Simulation summary

We ran DFT-r2SCAN on W solute atom at the Σ3 (111) symmetric tilt grain boundary about [1-10] in fcc Rh (preferred segregation site, areal solute density 1/0.75 nm⁻²) and found that its shortest W-Rh distance from the solute is 2.66 Å, its Bader charge of the W solute is 1.18 e and its Voronoi volume of the W solute is 13.5 Å³.
When W at the coincidence interface of Rh(111) with Al-terminated α-Al2O3(0001) (most stable site, one solute atom per 0.75 nm², matched at 3:1 surface cells, rotated by 30°, Al2O3 strained by -2.2% and -2.2%) is calculated with DFT-r2SCAN (remark: an idealized interface, with no sites tried inside the Al2O3; the host has moments that may be an artifact), the shortest W-Rh distance from the solute is 2.62 Å, the Bader charge of the W solute is 1.22 e and the Voronoi volume of the W solute is 13.3 Å³.